Calculated properties

At the r2SCAN level, a H interstitial defect (H_i) in Tc5Si3 (space group I4/mcm) shows a binding energy of a single interstitial H atom of -0.73 eV, a partial atomic volume of a single added H atom of 3.5 Å3 and a change in total magnetic moment of the cell on adding one H atom of 0.00 Bohr magnetons.

At the r²SCAN+U level, V7NbF16 (space group Immm) shows a calculated band gap with SOC of 1.44 eV.